Computed values

Q: What does r2SCAN give for tetragonal scandium zirconium indium boride Sc2ZrInB (#123) (remark: metallic, and in good metals electrons carry most of the heat)?
A: The bulk over shear modulus is 1.22, the longitudinal sound speed is 6.27 km/s, the transverse sound speed is 3.92 km/s, the mean sound speed is 4.32 km/s, the Debye temperature is 472 K and the minimum lattice thermal conductivity is 1.1 W/(m K).

Q: What does r2SCAN+rVV10 give for orthorhombic diantimony triselenide (#62)?
A: The bulk over shear modulus is 1.93, the longitudinal sound speed is 2.48 km/s, the transverse sound speed is 1.37 km/s, the mean sound speed is 1.53 km/s, the Debye temperature is 147 K and the minimum lattice thermal conductivity is 0.30 W/(m K).
In the lab, it shows a Debye temperature of 240 K (orthorhombic).

Q: What does r2SCAN give for LaYIn (P63/mmc) (remark: metallic, and in good metals electrons carry most of the heat)?
A: The bulk over shear modulus is 1.78, the longitudinal sound speed is 3.66 km/s, the transverse sound speed is 2.07 km/s, the mean sound speed is 2.30 km/s, the Debye temperature is 219 K and the minimum lattice thermal conductivity is 0.44 W/(m K).

Task: estimate the r2SCAN+rVV10 result for monoclinic intermetallic Ca3Rh2Bi4 (#12) (remark: metallic, and in good metals electrons carry most of the heat).
Answer: bulk over shear modulus 3.26, longitudinal sound speed 3.03 km/s, transverse sound speed 1.41 km/s, mean sound speed 1.59 km/s, Debye temperature 159 K and minimum lattice thermal conductivity 0.37 W/(m K)

Q: What does r2SCAN give for monoclinic palladium platinum telluride PdPt2Te4 (#12) (remark: metallic, and in good metals electrons carry most of the heat)?
A: The bulk over shear modulus is 3.15, the longitudinal sound speed is 3.27 km/s, the transverse sound speed is 1.54 km/s, the mean sound speed is 1.74 km/s, the Debye temperature is 179 K and the minimum lattice thermal conductivity is 0.42 W/(m K).

Q: What does r2SCAN give for hexagonal intermetallic BaCo2Ga9 (#191) (remark: metallic, and in good metals electrons carry most of the heat)?
A: The bulk over shear modulus is 1.50, the longitudinal sound speed is 4.82 km/s, the transverse sound speed is 2.87 km/s, the mean sound speed is 3.17 km/s, the Debye temperature is 364 K and the minimum lattice thermal conductivity is 0.87 W/(m K).

Q: What does r2SCAN give for tetragonal intermetallic FeCoPdPt (#119) (remark: metallic, and in good metals electrons carry most of the heat)?
A: The bulk over shear modulus is 2.54, the longitudinal sound speed is 4.89 km/s, the transverse sound speed is 2.49 km/s, the mean sound speed is 2.79 km/s, the Debye temperature is 348 K and the minimum lattice thermal conductivity is 0.97 W/(m K).

Q: What does r2SCAN+rVV10 give for monoclinic bismuth mercury nitride BiHgN (#12) (remark: metallic, and in good metals electrons carry most of the heat)?
A: The bulk over shear modulus is 2.76, the longitudinal sound speed is 1.74 km/s, the transverse sound speed is 0.86 km/s, the mean sound speed is 0.97 km/s, the Debye temperature is 92 K and the minimum lattice thermal conductivity is 0.20 W/(m K).